Simulation summary

* Ru3Ta2La in No. 123, neutral La-site vacancy, supercell size: 24 atoms: r2SCAN+SOC near-Fermi-level density of states (DOS, window half-width ≈ 0.4 eV) 0.568 states/eV per atom